Calculated properties

HSE06 predicts that C15H12Br2N2 (P-1) has a computed bandgap of 4.0 eV.

r²SCAN+rVV10 predicts that TaNb2Se6 (C2/m) has a computed bandgap of 0.0 eV.

r2SCAN predicts that SrRuF6 (No. 5) has a computed bandgap of 0.8 eV.

HSE06 gives Cs2RbTiF6 (No. 2) a computed bandgap of 3.3 eV.